Compound	Symmetry	Theory	Remark	ΔH_mix relative to Pd₂Cd (C2/m) and Pd₂Ga (C2/m) [meV/atom]
Cd₃GaPd₈	P1, no. 1	optPBE-vdW	doubtful: it includes the strain energy of another functional's geometry	2.104